DFT results

Crystal & Space group & System & Method & Remark & Electron work function [eV] \\
\hline
Au2Cu & P-62m & (10-10) surface, 19.5 Å film & vdW-DF-C09 & - & 4.9 \\
TiSiSb & - & (100) film, about 9 Å thick (on the ordered crystal's own axes) & PBEsol & - & 4.3 \\
SnIn4Mg4(001) surface & #139 & 4.4 Å thick film & r²SCAN+SOC & doubtful & 3.8 \\
In2AlNP2 & Imm2 & (010) surface, 5.9 Å film & LDA & - & 4.8 \\
Hf2CrN3 & Immm & (001) surface, 9.2 Å film & HSEsol & - & 3.8 \\
HfTaSi2C4 & P3m1 & (11-20) surface, 8.1 Å film & r2SCAN & - & 3.4 \\
Ta2MoN3 & P-6m2 & (11-20) surface, 5.8 Å film & HSE06 & - & 4.6 \\
LaCu2GaGe & P4/nmm & (100) surface, 8.4 Å film & HSE06 & - & 4.0 \\